monoclinic BaCuCrTe3(010) slab in P21/m, 4.2 Å film; PBEsol+DMFT; maximum long-time d-shell magnetic moment in the paramagnetic phase 3.668 Bohr magnetons; maximum equal-time d-shell moment 3.858 Bohr magnetons
cubic CuCoCr4S8 in F-43m, neutral Cu_i defect, 28-atom cell; PBEsol+DMFT; maximum long-time d-shell magnetic moment in the paramagnetic phase 3.082 Bohr magnetons; maximum equal-time d-shell moment 3.324 Bohr magnetons
tetragonal Pd3NiSe4 in P42/m; PBEsol+DMFT; maximum long-time d-shell magnetic moment in the paramagnetic phase 0.318 Bohr magnetons; maximum equal-time d-shell moment 1.020 Bohr magnetons
hexagonal TaNiGa in P-6m2; PBEsol+DMFT; maximum long-time d-shell magnetic moment in the paramagnetic phase 0.109 Bohr magnetons; maximum equal-time d-shell moment 1.044 Bohr magnetons; quasiparticle mass enhancement 1.194
tetragonal ScFeC2(100) slab in P4/nmm, 8.3 Å film; PBEsol+DMFT; maximum long-time d-shell magnetic moment in the paramagnetic phase 2.351 Bohr magnetons; maximum equal-time d-shell moment 2.618 Bohr magnetons
hexagonal WMoIr3Co3 in P-6m2, neutral V_Co defect, 24-atom cell; PBEsol+DMFT; maximum long-time d-shell magnetic moment in the paramagnetic phase 0.384 Bohr magnetons; maximum equal-time d-shell moment 1.768 Bohr magnetons
LiNiPO4 in Cmcm; PBEsol+DMFT; maximum long-time d-shell magnetic moment in the paramagnetic phase 1.887 Bohr magnetons; maximum equal-time d-shell moment 1.916 Bohr magnetons
MoMnIr2 in P4/mmm, neutral Mo vacancy, 32-atom cell; PBEsol+DMFT; maximum long-time d-shell magnetic moment in the paramagnetic phase 1.920 Bohr magnetons; maximum equal-time d-shell moment 2.671 Bohr magnetons
Fe2CrCSn in P4/mmm; PBEsol+DMFT; maximum long-time d-shell magnetic moment in the paramagnetic phase 0.938 Bohr magnetons; maximum equal-time d-shell moment 2.104 Bohr magnetons
orthorhombic CoTeBr in Pmmn, neutral Br_Te defect, 24-atom cell; PBEsol+DMFT; maximum long-time d-shell magnetic moment in the paramagnetic phase 0.540 Bohr magnetons; maximum equal-time d-shell moment 1.462 Bohr magnetons
tetragonal VFe2Ni3 in P4/mmm; PBEsol+DMFT; maximum long-time d-shell magnetic moment in the paramagnetic phase 2.096 Bohr magnetons; maximum equal-time d-shell moment 2.516 Bohr magnetons
monoclinic NiWO4 (nickel tungsten oxide) in P21/c, (010) slab, 4.7 Å film; PBEsol+DMFT; maximum long-time d-shell magnetic moment in the paramagnetic phase 1.880 Bohr magnetons; maximum equal-time d-shell moment 1.918 Bohr magnetons